Simulation summary

When a neutral vacant platinum site (Va_Pt) (site 1 of 2) in Pd2Pt3Ba8 (C2/m) (26 atoms per supercell, pure elements as reference) is calculated with r2SCAN meta-GGA, the formation energy is 1.32 eV.
When the (1 1 0) surface plane of Zr4Mg5 (I4/mmm) (13.9 Å thick film) is calculated with r2SCAN meta-GGA, the surface energy is 1.89 J/m2.